DFT results

Compound; Symmetry; Method; HSE06 volume at 300 K including vibrational effects [Å^3/atom]; Absolute ratio of negative- to positive-Grüneisen mode contributions to thermal expansion at 300 K (HSE06) [%]; Linear thermal expansion coefficient along the a axis at 300 K (HSE06) [10⁻⁶/K]; HSE06 linear thermal expansivity parallel to b at T = 300 K [10⁻⁶/K]; HSE06 α_c at 300 K [10⁻⁶/K]; Lowest principal CTE at 300 K (HSE06) [10⁻⁶/K]
Mg4P6N12Te; I-43m; first-order quasi-harmonic phonons in HSE06 (with r2SCAN's k-mesh correction); 13.01; 14; 2.4; 2.4; 2.4; 2.4